Q: What does r²SCAN give for SrIrCuGa in R3m?
A: The Sr-site V_zz is -9.42 ×10²¹ V/m², the η of the EFG at Sr is 0.00, the size of the Sr NMR quadrupolar coupling C_Q is 69.5 MHz, the highest nuclear quadrupole resonance frequency of strontium is 11.6 MHz, the Cu-site V_zz is 6.45 ×10²¹ V/m² and the η of the EFG at Cu is 0.00.

Task: estimate the r²SCAN result for Y2ScRuGa3Ge2 in Amm2.
Answer: Ru-site V_zz 2.61 ×10²¹ V/m², η of the EFG at Ru 0.83, size of the Ru NMR quadrupolar coupling C_Q 29.0 MHz, highest nuclear quadrupole resonance frequency of ruthenium 7.89 MHz, Ge-site V_zz -8.84 ×10²¹ V/m² and η of the EFG at Ge 0.17

Task: estimate the r²SCAN result for intermetallic Sc4Rh2CuAg in R-3m, no. 166.
Answer: Ag-site V_zz -1.16 ×10²¹ V/m² and η of the EFG at Ag 0.00

Q: What does r²SCAN give for RhCuSi in P4/nmm?
A: The Rh-site V_zz is 1.27 ×10²¹ V/m², the η of the EFG at Rh is 0.00, the Cu-site V_zz is 0.65 ×10²¹ V/m², the η of the EFG at Cu is 0.00, the size of the Cu NMR quadrupolar coupling C_Q is 3.43 MHz and the highest nuclear quadrupole resonance frequency of copper is 1.72 MHz.

Q: What does r²SCAN give for AlB2-type yttrium diboride?
A: The Y-site V_zz is -0.27 ×10²¹ V/m², the η of the EFG at Y is 0.00, the B-site V_zz is 0.32 ×10²¹ V/m², the η of the EFG at B is 0.00, the size of the B NMR quadrupolar coupling C_Q is 0.311 MHz and the highest nuclear quadrupole resonance frequency of boron is 0.156 MHz.

Task: estimate the r²SCAN result for scandium zirconium iron telluride (Sc3Zr3FeTe2) in P-62m, no. 189.
Answer: Sc-site V_zz -3.63 ×10²¹ V/m², η of the EFG at Sc 0.47, size of the Sc NMR quadrupolar coupling C_Q 19.3 MHz, highest nuclear quadrupole resonance frequency of scandium 4.04 MHz, Zr-site V_zz -5.15 ×10²¹ V/m² and η of the EFG at Zr 0.31

Q: What does r2SCAN+U give for MnGe2O6 in P42/mnm?
A: The Mn-site V_zz is -1.31 ×10²¹ V/m², the η of the EFG at Mn is 0.13, the size of the Mn NMR quadrupolar coupling C_Q is 10.4 MHz, the highest nuclear quadrupole resonance frequency of manganese is 3.11 MHz, the Ge-site V_zz is -3.14 ×10²¹ V/m² and the η of the EFG at Ge is 0.60.

Q: What does r²SCAN give for calcium magnesium germanide (CaMg4Ge3) in P4/mmm, no. 123?
A: The Ca-site V_zz is 0.42 ×10²¹ V/m², the η of the EFG at Ca is 0.00, the size of the Ca NMR quadrupolar coupling C_Q is 0.418 MHz, the highest nuclear quadrupole resonance frequency of calcium is 0.089 MHz, the Mg-site V_zz is -0.11 ×10²¹ V/m² and the η of the EFG at Mg is 0.85.

Q: What does r²SCAN give for CaCuGe in P63/mmc?
A: The Ca-site V_zz is -0.64 ×10²¹ V/m², the η of the EFG at Ca is 0.00, the size of the Ca NMR quadrupolar coupling C_Q is 0.633 MHz, the highest nuclear quadrupole resonance frequency of calcium is 0.136 MHz, the Cu-site V_zz is 4.71 ×10²¹ V/m² and the η of the EFG at Cu is 0.00.

Task: estimate the r²SCAN result for intermetallic Mg6Pd10Ag in P-31m, no. 162.
Answer: Mg-site V_zz 0.47 ×10²¹ V/m², η of the EFG at Mg 0.52, size of the Mg NMR quadrupolar coupling C_Q 2.24 MHz and highest nuclear quadrupole resonance frequency of magnesium 0.642 MHz

Task: estimate the r²SCAN result for lanthanum rhodium boride (LaRh12B6) in R-3m, no. 166.
Answer: La-site V_zz -4.13 ×10²¹ V/m², η of the EFG at La 0.00, size of the La NMR quadrupolar coupling C_Q 20.6 MHz, highest nuclear quadrupole resonance frequency of lanthanum 4.40 MHz, B-site V_zz 0.55 ×10²¹ V/m² and η of the EFG at B 0.80

Q: What does r²SCAN give for Ta5Co in C2/m?
A: The Co-site V_zz is 2.29 ×10²¹ V/m², the η of the EFG at Co is 0.95, the size of the Co NMR quadrupolar coupling C_Q is 23.3 MHz and the highest nuclear quadrupole resonance frequency of cobalt is 4.51 MHz.

Task: estimate the r²SCAN result for intermetallic Ti4Fe5Zn in P4/mmm, no. 123.
Answer: Zn-site V_zz -0.73 ×10²¹ V/m², η of the EFG at Zn 0.00, size of the Zn NMR quadrupolar coupling C_Q 2.15 MHz and highest nuclear quadrupole resonance frequency of zinc 0.645 MHz

Task: estimate the r2SCAN+U+rVV10 result for sodium copper zirconium chloride (NaCu2ZrCl8) in P-1, no. 2.
Answer: Na-site V_zz -0.52 ×10²¹ V/m², η of the EFG at Na 0.99, size of the Na NMR quadrupolar coupling C_Q 1.31 MHz, highest nuclear quadrupole resonance frequency of sodium 0.753 MHz, Cu-site V_zz -8.66 ×10²¹ V/m² and η of the EFG at Cu 0.50

Q: What does r2SCAN+rVV10 give for rubidium lithium indium chloride (RbLi2InCl6) in R-3, no. 148?
A: The Cl-site V_zz is 9.72 ×10²¹ V/m², the η of the EFG at Cl is 0.06, the size of the Cl NMR quadrupolar coupling C_Q is 19.2 MHz and the highest nuclear quadrupole resonance frequency of chlorine is 9.61 MHz.

Q: What does r2SCAN+rVV10 give for Ca5MgTe6 in C2/m?
A: The Mg-site V_zz is -0.066 ×10²¹ V/m², the η of the EFG at Mg is 0.13, the size of the Mg NMR quadrupolar coupling C_Q is 0.319 MHz and the highest nuclear quadrupole resonance frequency of magnesium is 0.095 MHz.